First-principles data

When a lithium atom occupying a zinc lattice site (Li_Zn) in ZnCd3Se4 (space group P-43m, No. 215) (sublattice concentration 1/4) is calculated with DFT-r2SCAN, the substitution energy E_sub is 0.2 eV.